First-principles data

copper (space group Fm-3m, cubic), cleavage fracture on a (100) plane decorated with Sn_Cu substitutional defects, Sn coverage 3.92 atoms nm⁻² or 1 per 4 primitive 1×1 cells, no net cell charge, cleavage through a 1.79 Å interlayer gap | r2SCAN+rVV10 on r2SCAN geometries (remark: not checked against measurements) | change in rigid work of separation per Sn atom relative to the pure crystal: -1.16 eV | σ_max of the rigid traction–separation curve (estimated at the r²SCAN peak position): 20.9 GPa | relative shift of the maximum traction from the pure-crystal value, estimated at the opening of maximum traction in r2SCAN: -17.3 %